Simulation summary

Calculations on orthorhombic CsVF5 (Pnma) with r2SCAN+U yield a site magnetic moment (max.) of 0.76 μB, a μ0M of 0.00 T and an E(lowest non-FM order) − E(FM) of -9 meV per magnetic atom.
With r2SCAN+rVV10, we obtain for rhombohedral IrSF (R-3) a formation enthalpy of -0.97 eV atom⁻¹.
Calculations on TiAsO3 (P21/c) with r2SCAN+U+rVV10 yield a formation enthalpy of -2.35 eV atom⁻¹.
Calculations on orthorhombic Ba2CuTe3 (Pnma) with DFT-r2SCAN yield a cell volume per atom of 35.3 Å3/atom.
Calculations on Be4MnO5 (P21) with r2SCAN+U yield a site magnetic moment (max.) of 3.75 μB, a μ0M of 0.00 T and an E(lowest non-FM order) − E(FM) of -389 meV per magnetic atom.
Calculations on orthorhombic MnFeF5 (Pnma) with r2SCAN+U yield an incompressibility of 92 GPa.
Calculations on cubic Cr4CH3 (Pm-3m) with OFR2 yield a calculated band gap Eg of 0.00 eV.
With DFT-r2SCAN, we obtain for Cu2PtMoO6 (C2) (no spin) a cell volume per atom of 13.8 Å3/atom.